DFT results

Formula & System & Functional & Remark & Result \\
\hline
decomposition of *(CH3)2NNH2 to *N(CH3)2 and *NH2 on CO-modified Rh(111) (CO coverage 9.9 nm⁻²) & periodic surface cell of 1.01 square nanometres & optB88-vdW//rev-vdW-DF2 & the same calculation in rev-vdW-DF2 missed its lab check on clean surfaces' barriers; the surface itself rearranges; the layer rearranges into a higher form than its reference, and a lower one may exist; any barrier to entering the layer is left out; the saddle is mainly another motion than the bond's breaking & apparent activation energy relative to the gas-phase reactant -0.09 eV \\
CH3OH* → CH3* + OH* on Ir(111) precovered with 9.7 O atoms/nm² & periodic surface cell of 1.03 square nanometres & RPBE//rev-vdW-DF2 & the barrier may be too high, as the path starts above the reactants' lowest state; the layer rearranges into a higher form than its reference, and a lower one may exist; the search may have missed a lower arrangement of the layer & apparent activation energy relative to the gas-phase reactant 2.59 eV; TS energy shift, covered minus clean surface, gas-referenced 0.35 eV \\
reaction SiH3N(CH3)2* → N(CH3)2* + SiH3* on Ni-terminated δ-Ni2Si(100) (axes b < a < c) precovered with 2.9 PF3 per nm² & periodic surface cell of 1.05 square nanometres & rev-vdW-DF2 & this method missed its lab check on clean surfaces' barriers & apparent activation energy relative to the gas-phase reactant -1.22 eV; TS energy shift, covered minus clean surface, gas-referenced 0.14 eV \\
surface step Ni(PF3)4(ads) → Ni(PF3)3(ads) + PF3(ads) on Ni/Si-terminated NiSi(111) with a preadsorbed Cl coverage of 5.2 nm⁻² & periodic surface cell of 1.54 square nanometres & RPBE//rev-vdW-DF2 & the barrier may be too high, as the path starts above the reactants' lowest state; the layer rearranges into a higher form than its reference, and a lower one may exist; the search may have missed a lower arrangement of the layer & apparent activation energy relative to the gas-phase reactant 2.00 eV \\
TiBr4* → TiBr3* + Br* over Al-terminated Al3Ti(110) in the presence of 3.6 CH3CH(CH2)CH3 per nm² & periodic surface cell of 1.4 square nanometres & rev-vdW-DF2 & this method missed its lab check on clean surfaces' barriers; the layer rearranges into a higher form than its reference, and a lower one may exist & apparent activation energy relative to the gas-phase reactant 0.37 eV \\
SiH3CH3(ads) → CH3(ads) + SiH3(ads) on TaSi2(10-12) (Si termination, Br precoverage 7.9 nm⁻²) & periodic surface cell of 1.53 square nanometres & RPBE//rev-vdW-DF2 & the layer has a lower arrangement that the search missed; the surface itself rearranges; the layer rearranges into a higher form than its reference, and a lower one may exist; may include a further rebuilding of the surface & apparent activation energy relative to the gas-phase reactant 5.05 eV \\
decomposition of surface-bound SiH2I2 to surface-bound SiHI2 and H on Si-terminated IrSi(011) (b < a < c) bearing an Ir precoverage of 19.1 per nm² & periodic surface cell of 1.57 square nanometres & optB88-vdW//rev-vdW-DF2 & the same calculation in rev-vdW-DF2 missed its lab check on clean surfaces' barriers; the saddle has no imaginary mode on a rigid slab; the surface itself rearranges & apparent activation energy relative to the gas-phase reactant -1.33 eV \\
the reaction HCOOH* → HCO* + OH* on Mo(321) precovered with 7.2 Cl per nm² & 1.11 nm² cell & r2SCAN+rVV10//rev-vdW-DF2 & the same calculation in rev-vdW-DF2 missed its lab check on clean surfaces' barriers; any barrier to entering the layer is left out & apparent activation energy relative to the gas-phase reactant -0.87 eV \\
reaction Ru(PhEt)(chd)* → Ru(chd)* + PhEt* on Ru(10-15) precovered with 5.9 NH per nm² & 1.69 nm² cell, PhEt: ethylbenzene, chd: 1,3-cyclohexadiene & RPBE//rev-vdW-DF2 & the layer rearranges into a higher form than its reference, and a lower one may exist; the search may have missed a lower arrangement of the layer & apparent activation energy relative to the gas-phase reactant 1.07 eV \\
surface decomposition of SiF2I2* to SiF2I* + I* on the Si termination of Mo5Si3(110) & - & RPBE//rev-vdW-DF2 & - & apparent activation energy relative to the gas-phase reactant 0.66 eV \\
SiBrI3* dissociation to SiI3* and Br* on C54-phase TiSi2(131) with mixed Si/Ti termination (indexed with a < b < c) & - & RPBE//rev-vdW-DF2 & it probably has a faster way to split; only an estimate, as no saddle converged; a reactant or product has no intact minimum & apparent activation energy relative to the gas-phase reactant -1.04 eV \\
dissociation of adsorbed AlCl2F into AlCl2* and F* on the Al/Ir-terminated (110) surface of IrAl at a F precoverage of 11.7 nm⁻² & periodic surface cell of 1.02 square nanometres & rev-vdW-DF2 & this method missed its lab check on clean surfaces' barriers; the layer has a lower arrangement that the search missed; the surface itself rearranges; the layer rearranges into a higher form than its reference, and a lower one may exist; may include a further rebuilding of the surface; any barrier to entering the layer is left out; only an estimate, as no saddle converged & apparent activation energy relative to the gas-phase reactant -0.12 eV \\